First-principles data

[r2SCAN] hexagonal CsBaHg4 (P6/mmm): bulk resistivity times mean free path along the axis where the product is largest = 73.1 ×10⁻¹⁶ Ω m²
[r2SCAN] MgFe3B2 (P6422): bulk resistivity times mean free path along the axis where the product is largest = 33.8 ×10⁻¹⁶ Ω m², degree of spin polarization of the current = -2 %
[r2SCAN] CaIr2Zn3 (Cmcm): bulk resistivity times mean free path along the axis where the product is largest = 30.5 ×10⁻¹⁶ Ω m²
[r2SCAN] tetragonal SrLaPt2 (P4/mmm): bulk resistivity times mean free path along the axis where the product is largest = 16.9 ×10⁻¹⁶ Ω m²
[r2SCAN] orthorhombic TiNi2Pd3 (Cmmm): bulk resistivity times mean free path along the axis where the product is largest = 17.3 ×10⁻¹⁶ Ω m², degree of spin polarization of the current = 14 %
[r2SCAN] tetragonal Rh2TiIn (P4/mmm): bulk resistivity times mean free path along the axis where the product is largest = 24.7 ×10⁻¹⁶ Ω m²
[r2SCAN] TaW4Ir5 (P4/mmm): bulk resistivity times mean free path along the axis where the product is largest = 13.3 ×10⁻¹⁶ Ω m²
[r2SCAN] hexagonal Zr4SiC2P (P-6m2): bulk resistivity times mean free path along the axis where the product is largest = 54.7 ×10⁻¹⁶ Ω m²
[r2SCAN] rhombohedral Co3FeS8 (R-3): bulk resistivity times mean free path along the axis where the product is largest = 37.2 ×10⁻¹⁶ Ω m², degree of spin polarization of the current = 100 %
[r2SCAN] MgRh3Ge7 (R-3c): bulk resistivity times mean free path along the axis where the product is largest = 50.8 ×10⁻¹⁶ Ω m²
[r2SCAN] monoclinic Sr2Zn2Ga (C2/m): bulk resistivity times mean free path along the axis where the product is largest = 47.2 ×10⁻¹⁶ Ω m², degree of spin polarization of the current = 7 %
[r2SCAN] monoclinic Rh2CuZn (Cm): bulk resistivity times mean free path along the axis where the product is largest = 12.9 ×10⁻¹⁶ Ω m²
[r2SCAN+rVV10] monoclinic Y6TeSe5 (C2/m): bulk resistivity times mean free path along the axis where the product is largest = 31.1 ×10⁻¹⁶ Ω m²
[r2SCAN] orthorhombic La2TaNbN5 (Cmc2_1): bulk resistivity times mean free path along the axis where the product is largest = 55.3 ×10⁻¹⁶ Ω m²
[r2SCAN] Pt8Ga2Si (C2/m): bulk resistivity times mean free path along the axis where the product is largest = 34.4 ×10⁻¹⁶ Ω m²
[r2SCAN+rVV10] tetragonal Sr2CoN (P4/mmm): bulk resistivity times mean free path along the axis where the product is largest = 48.7 ×10⁻¹⁶ Ω m²